Computed values

Within harmonic transition-state theory on RPBE//rev-vdW-DF2, the reaction acac* → CH3C(CH)O* + CH3CO* on Al/Ru-terminated RuAl(110) (acac: acetylacetonate) is found to have a log10 of the rate constant of the forward reaction in s⁻¹ at 200 °C of 7.1, a log10 of the rate constant of the forward reaction in s⁻¹ at 300 °C of 8.3, a log10 of the rate constant of the forward reaction in s⁻¹ at 400 °C of 9.1 and a log10 of the backward rate constant in site⁻¹ s⁻¹ at 300 °C and unit coverages of 2.8.

Within r2SCAN meta-GGA, Mg_Ga–F_O in β-Ga2O3 (q = 0, sites: O (3 Ga at 1.84–1.94 Å) and Ga (6 O at 1.94–2.07 Å)) is found to have an average net Bader charge of 3 oxygen atoms at a distance of 3.1 Å from the defect centre of -1.32 e, a Bader charge of one O atom 3.7 Å from the defect center of -1.29 e, a Bader charge of one Ga atom 3.8 Å from the defect center of 2.00 e, a Bader charge of one O atom 3.8 Å from the defect center of -1.29 e and a Bader charge of one O atom 3.9 Å from the defect center of -1.30 e.

a Si dangling bond back-bonded to three N atoms near the interface of Si3N4 on the polar faces of Al0.25Ga0.75N (1.0 Å into the amorphous Si3N4 from interface 2, the N face, (000-1), of Al0.25Ga0.75N against Si3N4, total charge 0, reaction: Si-H + HF → Si-F + H2) was studied in HSE06 hybrid DFT (remark: one path at one site in one model; not checked against measurements), where its relative energy of the initial configuration (zero: neutral passivated defect alone + gaseous HF) equals -0.28 eV, its saddle-point energy measured from the neutral passivated site and a gas-phase HF molecule at infinite separation equals 1.67 eV, its E_final − [E(isolated neutral passivated site) + E(HF, gas)] equals -0.09 eV and its asymptotic reaction energy (separated reactants to separated products) equals -1.23 eV.

H_i–N_O in ferroelectric orthorhombic HfO2 (charge -1, spin 1/2, on the O site with 3 Hf at a mean 2.10 Å, about C1 symmetry, nucleus: O with 1 H at 2.00 Å and 4 Hf at 2.12 to 2.24 Å, 2.21 Å from the atom with the most spin) was studied in DD-PBE0 on HSE06 geometries (remark: this charge is never the stable one; the electron may be partly the host's own), where its a_iso(¹⁷O) equals -11.9 MHz, its anisotropic ¹⁷O hyperfine coupling constant b (A∥ = a + 2b) equals -5.78 MHz and its atomic spin population (Voronoi partitioning) equals 0.085 electrons.